r2SCAN predicts that diffusion of the interstitial N along the Σ3 (111)[1-10] symmetric tilt grain boundary in CsCl-type IrAl (remark: not checked against measurements) has a defect segregation energy, E_seg, from the IrAl bulk to the boundary (negative for attraction) of -2.30 eV.